DFT results

* Ru₃Pt₂Ni (#156): optB86b-vdW density of states within about 0.2 eV of the Fermi level 1.278 states/eV per atom
* Ca₃YPt₄ (#139), -0.75% [001] uniaxial strain: r2SCAN+D3(BJ) density of states within about 0.2 eV of the Fermi level 0.297 states/eV per atom, energy relative to the unstrained cell 0.309 meV/atom, uniaxial stress, positive in tension -0.633 GPa
* triclinic CuWO4 (P-1), +1% uniaxial strain along [001]: vdW-DF-C09 density of states within about 0.4 eV of the Fermi level 0.396 states/eV per atom
* KCd₂InS₄ (#121): r2SCAN (remark: doubtful: it relaxed to a cell whose proportions differ from the given one's by over 8%) elastic Debye temperature 170.1 K